Computed values

When the initial uptake of tricarbonyl(trimethylenemethane)ruthenium with no inhibitor on bare NiSi(010), in the setting Pnma, whose b is the shortest axis versus amorphous SiO2 with 4.1 OH per nm² (precursor at 10 Pa) is calculated with transition-state theory on optB88-vdW//r2SCAN+rVV10 (no better than guessing on published processes) (remark: r2SCAN+rVV10 missed its lab check on sticking probabilities; first steps on ideal surfaces, not a film's selectivity; one patch of a glass that a learned potential made; the limits are for a further step that takes 1 s or no time; the reference surface relaxed to a lower form; the slab has a lower form; this approach missed its lab check on selectivity; uptake on NiSi(010) may be too high), the lower limit of log10 of the uptake rate on NiSi(010) over that on SiO2 (250 °C) is 1.8, the lower limit of log10 of the uptake rate on NiSi(010) over that on SiO2 (350 °C) is -0.8, the upper limit of log10 of the uptake rate on NiSi(010) over that on SiO2 (250 °C) is 6.9 and the upper limit of log10 of the uptake rate on NiSi(010) over that on SiO2 (350 °C) is 8.7.